crystal & space group & case & theory & remark & result & experiment \\
\hline
Zr$_{6}$NiGa$_{2}$ & P-62m, No. 189 & external pressure of 2 GPa & PET-MAD-S 1.6 (machine-learned potential) & - & average volume per atom 20 Å³ per atom & - \\
LaLuScMg$_{3}$ & I4/mmm, No. 139 & - & HSE06 & - & N(E) within ~0.4 eV of E$_{F}$ 0.850 states/eV per atom & - \\
Ca3Cd2Cu2As4 & P-3m1 & on the lattice of Ca3Mg2Cu2As4 & vdW-DF-cx & - & theoretical smallest valence-to-conduction band gap at the same k-point 0.257 eV & - \\
SnSi$_{4}$Ge$_{3}$C$_{2}$ & Imm2, No. 44 & - & HSE06 & - & average volume per atom 17 Å³ per atom & - \\
VTa$_{5}$Pt$_{2}$ & P-4m2, No. 115 & - & MACE-MPA-0 (machine-learned potential) & - & c$_{44}$ 94.78 GPa; Poisson's ratio (Hill) 0.330; longitudinal wave speed c$_{L}$ in a polycrystal 5.038 km/s; isotropic aggregate V$_{S}$ 2.539 km/s; Debye characteristic temperature from elastic data 331.2 K & - \\
Al2NP & P3m1 & - & GAM & - & E$_{f}$ 0.0 eV/atom & - \\
Si$_{2}$CSn & Fmm2, No. 42 & - & rSCAN & - & theoretical E$_{g}$ 0.0 eV & - \\
SrCdSi & I-4m2, No. 119 & - & r2SCAN & - & N(E) within ~0.2 eV of E$_{F}$ 0.469 states/eV per atom; free-carrier plasma energy averaged over all directions 2.962 eV; in-plane Drude plasma frequency 3.338 eV; Drude plasma frequency for light polarized along c 2.007 eV; ρ$_{0λ}$ averaged over transport directions 25.88 10⁻¹⁶ Ω m²; (ρλ)_ab 20.25 10⁻¹⁶ Ω m² & - \\
Zn$_{5}$S$_{4}$Te & R3m, No. 160 & external pressure of 1.5 GPa & HSE06 & - & relative volume change -2.118 % & - \\
rock-salt SrO & Fm-3m & +0.8% biaxial strain in the (001) plane & PBEsol & - & lowest zone-center optical phonon frequency (negative if imaginary) 188.0 cm^-1; ⟨ε$_{∞}$⟩ 3.880; polarization-averaged long-wavelength refractive index 1.970; refractive index difference n$_{e}$ − n$_{o}$ 0.002 & unstrained SrO (Fm-3m): electronic permittivity 3.3 (square of refractive index), refractive index 1.871 (at 589 nm) \\
Pd5Pb7 & I4mm & on the lattice of Pd5Sn7 & SevenNet-l3i5 (machine-learned potential) & without LO-TO splitting & highest Γ-point phonon frequency 194 cm^-1 & - \\
Ta$_{2}$CuAl$_{3}$ & R-3m, No. 166 & - & MACE-MPA-0 (machine-learned potential) & - & c$_{44}$ 95.95 GPa; Poisson's ratio (Hill) 0.261; longitudinal wave speed c$_{L}$ in a polycrystal 5.809 km/s; isotropic aggregate V$_{S}$ 3.302 km/s; Debye characteristic temperature from elastic data 443.1 K & - \\
WSSe & R3m, No. 160 & (0001) biaxial strain, ε = +1% & BEEF-vdW & - & total energy per atom referenced to zero strain 2.818 meV/atom; half-trace of the in-plane stress tensor (compression negative) 2.203 GPa & - \\
Sc2SiTe & R-3m & +1% biaxial strain in the (10-10) plane & PET-OMat-S (machine-learned potential) & - & total energy per atom referenced to zero strain 1.711 meV/atom; half-trace of the in-plane stress tensor (compression negative) 1.152 GPa & - \\
V$_{4}$S$_{3}$O$_{3}$ & C2, No. 5 & - & PBEsol & - & E$_{f}$ -1.4 eV/atom & - \\
β1-Cu$_{3}$Al & Fm-3m, No. 225 & (111) biaxial strain, ε = +2% & PBEsol & without LO-TO splitting & highest Γ-point phonon frequency 303 cm^-1 & - \\
HfZrNiS$_{4}$ & Cm, No. 8 & (001) biaxial strain, ε = +1% & r2SCAN & - & average volume per atom 19 Å³ per atom & - \\
TaSi & I41/amd & on the lattice of TaAl & mBEEF & - & theoretical E$_{g}$ 0.0 eV & - \\
BaRh$_{3}$Sn$_{2}$ & P6/mmm, No. 191 & - & HSE06 & doubtful: it includes the strain energy of another functional's geometry & E$_{f}$ -0.7 eV/atom & - \\
ZrTiNbN$_{3}$ & P3m1, No. 156 & - & r2SCAN & - & N(E) within ~0.2 eV of E$_{F}$ 0.394 states/eV per atom & - \\
ScAu$_{2}$Sb & I4/mmm, No. 139 & - & HSE06 & doubtful: it includes the strain energy of another functional's geometry & E$_{f}$ -0.5 eV/atom & - \\
Ta4Pt & Fmmm & - & PBEsol & - & lowest zone-center optical phonon frequency (negative if imaginary) 44.43 cm^-1 & - \\
Sn$_{3}$C & P-3m1, No. 164 & - & PBEsol & without LO-TO splitting & highest Γ-point phonon frequency 577 cm^-1 & - \\
K$_{2}$PdTe$_{2}$ & Immm, No. 71 & - & PBEsol & doubtful & static dielectric constant ε$_{0}$ 12 & - \\
Au$_{2}$Ag & I4/mmm, No. 139 & fixed Au$_{2}$In cell & PBEsol & - & (ρλ)_ab 10.93 10⁻¹⁶ Ω m²; ρλ along the c-axis 9.816 10⁻¹⁶ Ω m² & - \\
InN & P-6m2, No. 187 & - & HSE06 & - & lowest zone-center optical phonon frequency (negative if imaginary) 197.4 cm^-1 & - \\
Rb$_{2}$CrBr$_{4}$ & I4/mmm, No. 139 & - & HISS & - & magnetic moment 0.6 μB/atom & - \\
PbAl$_{2}$Si$_{2}$O$_{8}$ & P-3, No. 147 & - & HSE06 & without LO-TO splitting & highest Γ-point phonon frequency 1176 cm^-1 & - \\
TaAg$_{2}$Cu$_{3}$ & P4mm, No. 99 & external pressure of 16 GPa & HSEsol+SOC & - & N(E) within ~0.2 eV of E$_{F}$ 0.405 states/eV per atom & - \\
TaNbW$_{8}$Mo$_{2}$ & P-1, No. 2 & - & SevenNet-l3i5 (machine-learned potential) & - & isotropic shear modulus μ (Hill approximation) 76.22 GPa; Hill Young's modulus E$_{H}$ 210.2 GPa; frequency of the highest optical mode at Γ in the computed cell 205.6 cm^-1; E$_{mix}$ (ref. NbW$_{4}$Mo and TaW$_{4}$Mo, both C2/m) 0.404 meV/atom; Poisson's ratio (Hill) 0.379; longitudinal wave speed c$_{L}$ in a polycrystal 4.883 km/s & - \\
Ni3In2Ge & P6/mmm & - & HISS & without LO-TO splitting & highest Γ-point phonon frequency 320 cm^-1 & - \\
MgSc$_{2}$O$_{4}$ & Cmce, No. 64 & - & PBEsol & - & average volume per atom 11 Å³ per atom & - \\